First-principles data

monoclinic K2CeAg2Se4 (C2/m, No. 12)
functional: r2SCAN+rVV10
pressure coefficient of the band gap dE_g/dP: 15.1 meV/GPa
theoretical dE_g/d ln V: -0.53 eV
theoretical hydrostatic deformation potential of the lowest direct gap (dE/d ln V): -0.56 eV
B: 35.2 GPa